DFT results

| Formula | Space group | System | Method | Remark | Result | measured |
|---|---|---|---|---|---|---|
| WPt$_2$Ni$_2$ | C2/m | - | optB88-vdW | doubtful: it includes the strain energy of another functional's geometry | formation energy per atom -0.22 eV per atom | - |
| Ta$_2$Co$_2$Al(100) surface | P4/mbm | 13.6 Å thick | DFT (LDA) | - | workfunction 4.46 eV | - |
| ordered In$_{0.2}$Al$_{0.8}$P(100) surface | I$\bar{4}$ | 13.1 Å thick | AM05 | - | EA 4.23 eV | - |
| V$_2$Mo$_{13}$(010) surface | P$\bar{1}$ | 12.7 Å thick | DFT-HSE06 | - | density of states within about 0.2 eV of the Fermi energy 0.534 states/eV per atom | - |
| V2MoO6 | P42/mnm | (001) surface, 4.1 Å film | HSEsol | doubtful: it includes the strain energy of another functional's geometry | surface formation energy 1.40 J/m2 | - |
| delta-Al$_3$Ni$_2$ | P$\bar{3}$m1 | substitutional antimony on the aluminum site (6-fold site), site fraction 1/18 | DFT-r2SCAN | - | density of states within about 0.4 eV of the Fermi energy 0.246 states/eV per atom | - |
| SrBi$_2$ZrO$_6$ | R3 | substitutional antimony on the bismuth site (site 2 of 2), site fraction 1/8 | DFT-HSE06 | - | calculated widest band gap in the vicinity of the Fermi level 4.130 eV; calculated gap between the highest occupied and lowest unoccupied levels 4.130 eV | - |
| Ba$_2$Sr$_7$(0001) surface | P$\bar{3}$m1 | 12.3 Å thick | DFT-HSE06 | doubtful | density of states within about 0.2 eV of the Fermi energy 1.259 states/eV per atom | - |
| double perovskite MgLa$_2$IrO$_6$(010) surface | - | 11.2 Å thick | DFT-r2SCAN | - | maximum spin magnetic moment on a single atom 0.526 μB | - |
| K4InBr4Cl | I4/m | - | vdW-DF2 | - | calculated band gap E$_g$ 3.26 eV | - |
| Sn4Hg2Se2STe3 | Pm | - | DFT-r2SCAN | - | calculated band gap E$_g$ 0.68 eV | - |
| YInGeS4 | P21 | Zr substituting for Y, 1 in 4 | rMS-RPBEl | doubtful: it includes the strain energy of another functional's geometry | substitution energy E$_{sub}$ 2.18 eV | - |
| CaInAlS$_4$ | Cmcm | neutral calcium-on-indium antisite defect, cell size N$_{atoms}$ = 28 | DFT-r2SCAN | - | mean outward relaxation of the nearest neighbours around the defect 0.138 Å; largest host-atom relaxation distance 0.799 Å | - |
| CoSn$_2$ | I4/mcm | substitutional ruthenium on the cobalt site, site fraction 1/8 | DFT-HSE06 | - | substitution energy E$_{sub}$ -1.28 eV | - |
| Nb$_3$MoN$_4$ | P$\bar{6}$m2 | substitutional carbon on the nitrogen site (next to 6 Nb), 25% C doping | DFT (LDA) | - | density of states within about 0.4 eV of the Fermi energy 0.322 states/eV per atom | - |
| Ti$_2$NbPd$_8$(001) surface | C2/m | 18.0 Å thick | PET-MAD-S 1.6 (machine-learned potential) | - | surface formation energy 1.94 J/m2 | - |
| Ir$_3$RhAl$_6$ | P3m1 | neutral aluminum vacancy (site 3 of 6), 30 atoms per supercell, pure elements as reference | DFT-r2SCAN | - | energy of formation 3.37 eV | - |
| Pt2CuAl | I4/mmm | - | DFT-r2SCAN | - | a-axis lattice constant 4.002 Å; lattice constant c 6.869 Å | - |
| InGaSb2 | I-42d | - | DFT-HSE06 | - | calculated band gap E$_g$ 0.46 eV | Ga0.5In0.5Sb (alloy, F-43m): band gap = 0.34 eV |
| Ni$_7$Cu$_5$ | Pmm2 | substitutional aluminum on the nickel site (site 3 of 5), site fraction 1/21 | DFT-PBEsol | doubtful: two programs disagree under PBEsol | total spin moment per cell 5.396 μB | - |
| Zr$_2$FePtAs$_2$ | I$\bar{4}$2d | - | DFT-r2SCAN | - | harmonic mean of the directional hole effective masses 1.078 m0 | - |
| TlCuHfS3 | Cmcm | (110) surface, 7.1 Å film | vdW-DF3-opt2 | - | VBM depth below vacuum 5.23 eV | - |
| ordered Al$_{0.125}$In$_{0.875}$Se | Cm | - | r2SCAN+D3(BJ) | - | volumetric mass density 5.228 g cm⁻³; average nearest-neighbor distance 2.598 Å; a-axis lattice constant 34.50 Å; b lattice parameter 3.980 Å; lattice constant c 6.904 Å; lattice angle β of the conventional cell 101.5 deg | - |
| ZrV$_4$Ru$_5$ | P4/mmm | - | MACE-MPA-0 (machine-learned potential) | without LO-TO splitting | highest phonon wavenumber at q = 0 (without LO–TO splitting) 259 1/cm | - |